Computed values

gas-phase dissociative electron attachment e⁻ + ZnEt(OSiH3) → ZnEt⁻ + SiH3O by CCSD(T)//ωB97X-D3(BJ) (remark: not checked against measurements) => thermochemical threshold Eth(0 K) 4.02 eV
electron-impact fragmentation of WF3Cl gas into the cation WF2Cl⁺ and the atomic anion F⁻ by r²SCAN-D4//ωB97X-D3(BJ) (remark: not checked against measurements; a ground state's spin is unsure) => thermochemical threshold Eth(0 K) 10.27 eV
gas-phase dissociative electron attachment e⁻ + SiMe2(tBu) → SiMe(tBu) + CH3⁻ by PBE0-D3(BJ)//ωB97X-D3(BJ) (remark: not checked against measurements) => thermochemical threshold Eth(0 K) 2.94 eV
the gas-phase dissociative ionization e⁻ + GaMe2(AsH3) → GaMe(AsH3) + CH3⁺ + 2 e⁻ by PBE0-D3(BJ)//ωB97X-D3(BJ) (remark: not checked against measurements) => thermochemical threshold Eth(0 K) 11.58 eV
e + CF3COF → F + CF3CO+ + 2e (dissociative ionization, gas phase), parent molecule: trifluoroacetyl fluoride by r²SCAN-D4//ωB97X-D3(BJ) => thermochemical threshold Eth(0 K) 13.79 eV
gas-phase ion-pair formation e⁻ + EtSH → CH2SH⁺ + CH3⁻ + e⁻, parent molecule: ethanethiol by B2GP-PLYP-D3(BJ)//ωB97X-D3(BJ) (remark: not checked against measurements) => thermochemical threshold Eth(0 K) 11.02 eV
gas-phase reaction e + TiH3Cl → TiH2Cl + H⁺ + 2e by ωB97M-V//ωB97X-D3(BJ) (remark: not checked against measurements) => thermochemical threshold Eth(0 K) 15.66 eV
gas-phase ion-pair formation e⁻ + Ru(CNMe) → Ru⁺ + CNMe⁻ (as loosely held pieces) + e⁻, CNMe: methyl isocyanide by CCSD(T)//ωB97X-D3(BJ) (remark: not checked against measurements; some of this molecule's thresholds have a large triples correction; an atom's spin-orbit lowering may be too small) => thermochemical threshold Eth(0 K) 9.14 eV
the gas-phase dissociative electron attachment e⁻ + COBr2 → CBr2⁻ + O by CCSD(T)//ωB97X-D3(BJ) (remark: not checked against measurements) => thermochemical threshold Eth(0 K) 5.25 eV
the gas-phase ion-pair formation e⁻ + Al(NMe3) → Al⁻ + NMe3⁺ + e⁻ by ωB97M-V//ωB97X-D3(BJ) (remark: not checked against measurements) => thermochemical threshold Eth(0 K) 7.97 eV
the gas-phase dissociative electron attachment e⁻ + SbH2Me → SbH2⁻ + CH3 by ωB97M-V//ωB97X-D3(BJ) (remark: not checked against measurements) => thermochemical threshold Eth(0 K) 1.07 eV
the gas-phase dissociative ionization e⁻ + Os(OH)4 → Os(OH)3 + OH⁺ + 2 e⁻ by PBE0-D3(BJ)//ωB97X-D3(BJ) (remark: not checked against measurements; a ground state's spin is unsure) => thermochemical threshold Eth(0 K) 16.04 eV
the gas-phase dissociative electron attachment e⁻ + SnF(OH)3 → Sn(OH)3⁻ + F by PBE0-D3(BJ)//ωB97X-D3(BJ) (remark: not checked against measurements) => thermochemical threshold Eth(0 K) 1.78 eV
gas-phase dissociative ionization e⁻ + V(O)Me3 → VMe3⁺ (rearranged) + O + 2 e⁻ by ωB97M-V//ωB97X-D3(BJ) (remark: not checked against measurements; unsure, as CCSD(T) disagrees) => thermochemical threshold Eth(0 K) 12.77 eV
the gas-phase dissociative ionization e⁻ + BCl2(NEtMe) → BCl(NEtMe)⁺ + Cl + 2 e⁻ by CCSD(T)//ωB97X-D3(BJ) (remark: not checked against measurements) => thermochemical threshold Eth(0 K) 11.42 eV
the gas-phase dissociative electron attachment e⁻ + SnClI2 → SnClI + I⁻ by CCSD(T)//ωB97X-D3(BJ) (remark: not checked against measurements) => thermochemical threshold Eth(0 K) -2.10 eV
dissociative electron attachment to gas-phase CoCl2(NH3) producing CoCl2⁻ and NH3 by B2GP-PLYP-D3(BJ)//ωB97X-D3(BJ) (remark: not checked against measurements; spin-contaminated) => thermochemical threshold Eth(0 K) -1.60 eV
the gas-phase dissociative electron attachment e⁻ + SbH2(OMe) → SbH2⁻ + OCH3 by CCSD(T)//ωB97X-D3(BJ) (remark: not checked against measurements) => thermochemical threshold Eth(0 K) 1.46 eV
e + BH(AsH3) → H + B(AsH3)+ + 2e (dissociative ionization, gas phase) by CCSD(T)//ωB97X-D3(BJ) (remark: not checked against measurements; a ground state's spin is unsure; a species has a lower, rearranged form; the neutral has a lower form) => thermochemical threshold Eth(0 K) 10.15 eV
gas-phase dissociative electron attachment e⁻ + Sc(MeCp) → Sc + MeCp⁻ by B2GP-PLYP-D3(BJ)//ωB97X-D3(BJ) (remark: not checked against measurements) => thermochemical threshold Eth(0 K) 1.78 eV
e + GeOF2 → F + GeOF+ + 2e (dissociative ionization, gas phase) by B2GP-PLYP-D3(BJ)//ωB97X-D3(BJ) (remark: not checked against measurements) => thermochemical threshold Eth(0 K) 14.71 eV
reaction Ir(OAc)2(g) + e⁻ → Ir(OAc)(g) + OAc⁻(g) by ωB97M-V//ωB97X-D3(BJ) (remark: not checked against measurements; a ground state's spin is unsure) => thermochemical threshold Eth(0 K) 1.89 eV
gas-phase dissociative electron attachment e⁻ + AlH2(NHMe) → AlH2⁻ + NHMe by r²SCAN-D4//ωB97X-D3(BJ) (remark: not checked against measurements) => thermochemical threshold Eth(0 K) 3.12 eV
the gas-phase dissociative ionization e⁻ + Ru(CO)4(NCMe) → Ru(CO)4⁺ + MeCN + 2 e⁻, NCMe: acetonitrile by ωB97M-V//ωB97X-D3(BJ) (remark: not checked against measurements; far from the other functionals) => thermochemical threshold Eth(0 K) 7.97 eV